Calculated properties

S substituting for Co at the Σ11 (113)[1-10] symmetric tilt grain boundary in fluorite CoSi2, 1.07 solute atoms per nm² by r2SCAN (remark: not checked against measurements) → segregation energy from the same sort of site in bulk CoSi2 (negative if bound) (most stable site) -0.87 eV